{"formula": "NiCoGeO4", "sg": "Imma", "xc": "r2SCAN+U", "r.m.s. amplitude of vibration of nickel parallel to the a axis at 298 K [Å]": 0.065, "rms displacement of Ni along the b axis at 298 K [Å]": 0.062, "√⟨u_c²⟩ of Ni at 298 K [Å]": 0.064, "r.m.s. amplitude of vibration of cobalt parallel to the a axis at 298 K [Å]": 0.063, "rms displacement of Co along the b axis at 298 K [Å]": 0.068, "√⟨u_c²⟩ of Co at 298 K [Å]": 0.066}
{"formula": "TiCrLaCaO6", "sg": "Pc, No. 7", "xc": "r2SCAN+U", "r.m.s. amplitude of vibration of calcium parallel to the a axis at 298 K [Å]": 0.081, "rms displacement of Ca along the b axis at 298 K [Å]": 0.085, "√⟨u_c²⟩ of Ca at 298 K [Å]": 0.084, "r.m.s. amplitude of vibration of lanthanum parallel to the a axis at 298 K [Å]": 0.070, "rms displacement of La along the b axis at 298 K [Å]": 0.073, "√⟨u_c²⟩ of La at 298 K [Å]": 0.069}
{"formula": "Lu2Cu(SO4)2(TeO3)2", "sg": "P-1", "xc": "DFT-r2SCAN", "r.m.s. amplitude of vibration of tellurium parallel to the a axis at 298 K [Å]": 0.079, "rms displacement of Te along the b axis at 298 K [Å]": 0.099, "√⟨u_c²⟩ of Te at 298 K [Å]": 0.092, "r.m.s. amplitude of vibration of sulfur parallel to the a axis at 298 K [Å]": 0.086, "rms displacement of S along the b axis at 298 K [Å]": 0.090, "√⟨u_c²⟩ of S at 298 K [Å]": 0.093}
{"formula": "CoEuOS", "sg": "P63mc, No. 186", "xc": "DFT-r2SCAN", "√⟨u_c²⟩ of S at 298 K [Å]": 0.094, "rms vibrational amplitude of sulfur in a direction perpendicular to c at 298 K [Å]": 0.083}
{"formula": "ZrCuSn2", "sg": "P4/nmm", "xc": "DFT-r2SCAN", "√⟨u_c²⟩ of Zr at 298 K [Å]": 0.080, "rms vibrational amplitude of zirconium in a direction perpendicular to c at 298 K [Å]": 0.077, "√⟨u_c²⟩ of Cu at 298 K [Å]": 0.102, "rms vibrational amplitude of copper in a direction perpendicular to c at 298 K [Å]": 0.131, "√⟨u_c²⟩ of Sn at 298 K [Å]": 0.115, "rms vibrational amplitude of tin in a direction perpendicular to c at 298 K [Å]": 0.080}
{"formula": "GaCaF5", "sg": "C2/c, No. 15", "xc": "DFT-r2SCAN", "r.m.s. amplitude of vibration of fluorine parallel to the a axis at 298 K [Å]": 0.142, "rms displacement of F along the b axis at 298 K [Å]": 0.134, "√⟨u_c²⟩ of F at 298 K [Å]": 0.141}
{"formula": "RbCdCO3F", "sg": "P-6c2, No. 188", "xc": "DFT-r2SCAN", "√⟨u_c²⟩ of Rb at 298 K [Å]": 0.110, "rms vibrational amplitude of rubidium in a direction perpendicular to c at 298 K [Å]": 0.135, "√⟨u_c²⟩ of Cd at 298 K [Å]": 0.094, "rms vibrational amplitude of cadmium in a direction perpendicular to c at 298 K [Å]": 0.117, "√⟨u_c²⟩ of C at 298 K [Å]": 0.105, "rms vibrational amplitude of carbon in a direction perpendicular to c at 298 K [Å]": 0.096}
{"formula": "olivine-type MnCaSiO4", "xc": "r2SCAN+U", "r.m.s. amplitude of vibration of calcium parallel to the a axis at 298 K [Å]": 0.075, "rms displacement of Ca along the b axis at 298 K [Å]": 0.076, "√⟨u_c²⟩ of Ca at 298 K [Å]": 0.083, "r.m.s. amplitude of vibration of manganese parallel to the a axis at 298 K [Å]": 0.098, "rms displacement of Mn along the b axis at 298 K [Å]": 0.082, "√⟨u_c²⟩ of Mn at 298 K [Å]": 0.081}
{"formula": "Cr3MnCu2Se8", "sg": "R-3m, No. 166", "xc": "DFT-r2SCAN", "√⟨u_c²⟩ of Se at 298 K [Å]": 0.087, "rms vibrational amplitude of selenium in a direction perpendicular to c at 298 K [Å]": 0.086}
{"formula": "ZnBa2O3", "sg": "C2/c, No. 15", "xc": "DFT-r2SCAN", "r.m.s. amplitude of vibration of barium parallel to the a axis at 298 K [Å]": 0.103, "rms displacement of Ba along the b axis at 298 K [Å]": 0.087, "√⟨u_c²⟩ of Ba at 298 K [Å]": 0.085, "r.m.s. amplitude of vibration of zinc parallel to the a axis at 298 K [Å]": 0.086, "rms displacement of Zn along the b axis at 298 K [Å]": 0.081, "√⟨u_c²⟩ of Zn at 298 K [Å]": 0.080}
{"formula": "La2CuSnO6", "sg": "P21/m", "xc": "DFT-r2SCAN", "r.m.s. amplitude of vibration of tin parallel to the a axis at 298 K [Å]": 0.059, "rms displacement of Sn along the b axis at 298 K [Å]": 0.057, "√⟨u_c²⟩ of Sn at 298 K [Å]": 0.060, "r.m.s. amplitude of vibration of oxygen parallel to the a axis at 298 K [Å]": 0.085, "rms displacement of O along the b axis at 298 K [Å]": 0.086, "√⟨u_c²⟩ of O at 298 K [Å]": 0.092}
{"formula": "BaCdS2", "sg": "Pnma", "xc": "r2SCAN+rVV10", "r.m.s. amplitude of vibration of sulfur parallel to the a axis at 298 K [Å]": 0.123, "rms displacement of S along the b axis at 298 K [Å]": 0.102, "√⟨u_c²⟩ of S at 298 K [Å]": 0.106}
{"formula": "Al2SrH2", "sg": "P-3m1, No. 164", "xc": "DFT-r2SCAN", "√⟨u_c²⟩ of Sr at 298 K [Å]": 0.113, "rms vibrational amplitude of strontium in a direction perpendicular to c at 298 K [Å]": 0.101, "√⟨u_c²⟩ of Al at 298 K [Å]": 0.103, "rms vibrational amplitude of aluminum in a direction perpendicular to c at 298 K [Å]": 0.088, "√⟨u_c²⟩ of H at 298 K [Å]": 0.141, "rms vibrational amplitude of hydrogen in a direction perpendicular to c at 298 K [Å]": 0.178}
{"formula": "AuK5O2I2", "sg": "Pbam, No. 55", "xc": "r2SCAN+rVV10", "r.m.s. amplitude of vibration of oxygen parallel to the a axis at 298 K [Å]": 0.118, "rms displacement of O along the b axis at 298 K [Å]": 0.113, "√⟨u_c²⟩ of O at 298 K [Å]": 0.125, "r.m.s. amplitude of vibration of iodine parallel to the a axis at 298 K [Å]": 0.136, "rms displacement of I along the b axis at 298 K [Å]": 0.133, "√⟨u_c²⟩ of I at 298 K [Å]": 0.132}
{"formula": "ZnCdMg14O16", "sg": "Pmmm, No. 47", "xc": "DFT-r2SCAN", "r.m.s. amplitude of vibration of zinc parallel to the a axis at 298 K [Å]": 0.069, "rms displacement of Zn along the b axis at 298 K [Å]": 0.057, "√⟨u_c²⟩ of Zn at 298 K [Å]": 0.078, "r.m.s. amplitude of vibration of oxygen parallel to the a axis at 298 K [Å]": 0.066, "rms displacement of O along the b axis at 298 K [Å]": 0.066, "√⟨u_c²⟩ of O at 298 K [Å]": 0.066}
{"formula": "Ti2PdBa4O10", "sg": "Cmce, No. 64", "xc": "DFT-r2SCAN", "r.m.s. amplitude of vibration of barium parallel to the a axis at 298 K [Å]": 0.083, "rms displacement of Ba along the b axis at 298 K [Å]": 0.079, "√⟨u_c²⟩ of Ba at 298 K [Å]": 0.104, "r.m.s. amplitude of vibration of palladium parallel to the a axis at 298 K [Å]": 0.061, "rms displacement of Pd along the b axis at 298 K [Å]": 0.068, "√⟨u_c²⟩ of Pd at 298 K [Å]": 0.061}
{"formula": "LaBaSi4N7", "sg": "P63mc, No. 186", "xc": "DFT-r2SCAN", "√⟨u_c²⟩ of Ba at 298 K [Å]": 0.076, "rms vibrational amplitude of barium in a direction perpendicular to c at 298 K [Å]": 0.080, "√⟨u_c²⟩ of La at 298 K [Å]": 0.062, "rms vibrational amplitude of lanthanum in a direction perpendicular to c at 298 K [Å]": 0.067, "√⟨u_c²⟩ of Si at 298 K [Å]": 0.059, "rms vibrational amplitude of silicon in a direction perpendicular to c at 298 K [Å]": 0.062}
{"formula": "RbHB2P2O9", "sg": "P21/c, No. 14", "xc": "DFT-r2SCAN", "r.m.s. amplitude of vibration of rubidium parallel to the a axis at 298 K [Å]": 0.160, "rms displacement of Rb along the b axis at 298 K [Å]": 0.152, "√⟨u_c²⟩ of Rb at 298 K [Å]": 0.168, "r.m.s. amplitude of vibration of hydrogen parallel to the a axis at 298 K [Å]": 0.164, "rms displacement of H along the b axis at 298 K [Å]": 0.165, "√⟨u_c²⟩ of H at 298 K [Å]": 0.134}
{"formula": "shandite Sn2Ni3S2", "xc": "DFT-r2SCAN", "√⟨u_c²⟩ of Ni at 298 K [Å]": 0.095, "rms vibrational amplitude of nickel in a direction perpendicular to c at 298 K [Å]": 0.102, "√⟨u_c²⟩ of Sn at 298 K [Å]": 0.101, "rms vibrational amplitude of tin in a direction perpendicular to c at 298 K [Å]": 0.099, "√⟨u_c²⟩ of S at 298 K [Å]": 0.071, "rms vibrational amplitude of sulfur in a direction perpendicular to c at 298 K [Å]": 0.090}
{"formula": "CaPdF4", "sg": "I4/mcm", "xc": "DFT-r2SCAN", "√⟨u_c²⟩ of Ca at 298 K [Å]": 0.089, "rms vibrational amplitude of calcium in a direction perpendicular to c at 298 K [Å]": 0.085, "√⟨u_c²⟩ of Pd at 298 K [Å]": 0.072, "rms vibrational amplitude of palladium in a direction perpendicular to c at 298 K [Å]": 0.081, "√⟨u_c²⟩ of F at 298 K [Å]": 0.101, "rms vibrational amplitude of fluorine in a direction perpendicular to c at 298 K [Å]": 0.104}
{"formula": "PdNi7Si8", "sg": "P-1, No. 2", "xc": "DFT-r2SCAN", "r.m.s. amplitude of vibration of nickel parallel to the a axis at 298 K [Å]": 0.065, "rms displacement of Ni along the b axis at 298 K [Å]": 0.064, "√⟨u_c²⟩ of Ni at 298 K [Å]": 0.072, "r.m.s. amplitude of vibration of palladium parallel to the a axis at 298 K [Å]": 0.061, "rms displacement of Pd along the b axis at 298 K [Å]": 0.061, "√⟨u_c²⟩ of Pd at 298 K [Å]": 0.069}
{"formula": "Rb3AsSe4", "sg": "Pnma, No. 62", "xc": "r2SCAN+rVV10", "r.m.s. amplitude of vibration of selenium parallel to the a axis at 298 K [Å]": 0.160, "rms displacement of Se along the b axis at 298 K [Å]": 0.158, "√⟨u_c²⟩ of Se at 298 K [Å]": 0.156}
{"formula": "Ga3LaSrO7", "sg": "Cmm2, No. 35", "xc": "DFT-r2SCAN", "r.m.s. amplitude of vibration of gallium parallel to the a axis at 298 K [Å]": 0.075, "rms displacement of Ga along the b axis at 298 K [Å]": 0.076, "√⟨u_c²⟩ of Ga at 298 K [Å]": 0.074, "r.m.s. amplitude of vibration of oxygen parallel to the a axis at 298 K [Å]": 0.107, "rms displacement of O along the b axis at 298 K [Å]": 0.111, "√⟨u_c²⟩ of O at 298 K [Å]": 0.088}
{"formula": "MnZnSi2O6", "sg": "C2/c, No. 15", "xc": "r2SCAN+U", "r.m.s. amplitude of vibration of silicon parallel to the a axis at 298 K [Å]": 0.067, "rms displacement of Si along the b axis at 298 K [Å]": 0.073, "√⟨u_c²⟩ of Si at 298 K [Å]": 0.063, "r.m.s. amplitude of vibration of oxygen parallel to the a axis at 298 K [Å]": 0.086, "rms displacement of O along the b axis at 298 K [Å]": 0.097, "√⟨u_c²⟩ of O at 298 K [Å]": 0.082}
{"formula": "2H-AlCuO2", "xc": "DFT-r2SCAN", "√⟨u_c²⟩ of Cu at 298 K [Å]": 0.054, "rms vibrational amplitude of copper in a direction perpendicular to c at 298 K [Å]": 0.098, "√⟨u_c²⟩ of Al at 298 K [Å]": 0.063, "rms vibrational amplitude of aluminum in a direction perpendicular to c at 298 K [Å]": 0.055, "√⟨u_c²⟩ of O at 298 K [Å]": 0.058, "rms vibrational amplitude of oxygen in a direction perpendicular to c at 298 K [Å]": 0.064}
{"formula": "BiMnBaF", "sg": "P4/nmm, No. 129", "xc": "r2SCAN+rVV10", "√⟨u_c²⟩ of F at 298 K [Å]": 0.123, "rms vibrational amplitude of fluorine in a direction perpendicular to c at 298 K [Å]": 0.112}
{"formula": "CaSr5S6", "sg": "C2/m, No. 12", "xc": "r2SCAN+rVV10", "r.m.s. amplitude of vibration of sulfur parallel to the a axis at 298 K [Å]": 0.092, "rms displacement of S along the b axis at 298 K [Å]": 0.092, "√⟨u_c²⟩ of S at 298 K [Å]": 0.092}
{"formula": "monoclinic double perovskite NbSmSr2O6", "xc": "DFT-r2SCAN", "r.m.s. amplitude of vibration of niobium parallel to the a axis at 298 K [Å]": 0.060, "rms displacement of Nb along the b axis at 298 K [Å]": 0.060, "√⟨u_c²⟩ of Nb at 298 K [Å]": 0.060, "r.m.s. amplitude of vibration of oxygen parallel to the a axis at 298 K [Å]": 0.093, "rms displacement of O along the b axis at 298 K [Å]": 0.095, "√⟨u_c²⟩ of O at 298 K [Å]": 0.096}
{"formula": "Ti2MgO4", "sg": "Imma, No. 74", "xc": "r2SCAN+U", "r.m.s. amplitude of vibration of magnesium parallel to the a axis at 298 K [Å]": 0.078, "rms displacement of Mg along the b axis at 298 K [Å]": 0.075, "√⟨u_c²⟩ of Mg at 298 K [Å]": 0.070, "r.m.s. amplitude of vibration of titanium parallel to the a axis at 298 K [Å]": 0.078, "rms displacement of Ti along the b axis at 298 K [Å]": 0.073, "√⟨u_c²⟩ of Ti at 298 K [Å]": 0.061}
{"formula": "Ca6N2Te3", "sg": "R-3c", "xc": "r2SCAN+rVV10", "√⟨u_c²⟩ of Ca at 298 K [Å]": 0.096, "rms vibrational amplitude of calcium in a direction perpendicular to c at 298 K [Å]": 0.099, "√⟨u_c²⟩ of N at 298 K [Å]": 0.079, "rms vibrational amplitude of nitrogen in a direction perpendicular to c at 298 K [Å]": 0.093, "√⟨u_c²⟩ of Te at 298 K [Å]": 0.100, "rms vibrational amplitude of tellurium in a direction perpendicular to c at 298 K [Å]": 0.089}
{"formula": "SrO2H2", "sg": "Pnma, No. 62", "xc": "DFT-r2SCAN", "r.m.s. amplitude of vibration of hydrogen parallel to the a axis at 298 K [Å]": 0.144, "rms displacement of H along the b axis at 298 K [Å]": 0.225, "√⟨u_c²⟩ of H at 298 K [Å]": 0.172}
{"formula": "ZnSnGe2O6", "sg": "C2/c", "xc": "DFT-r2SCAN", "r.m.s. amplitude of vibration of germanium parallel to the a axis at 298 K [Å]": 0.089, "rms displacement of Ge along the b axis at 298 K [Å]": 0.099, "√⟨u_c²⟩ of Ge at 298 K [Å]": 0.078, "r.m.s. amplitude of vibration of oxygen parallel to the a axis at 298 K [Å]": 0.145, "rms displacement of O along the b axis at 298 K [Å]": 0.141, "√⟨u_c²⟩ of O at 298 K [Å]": 0.101}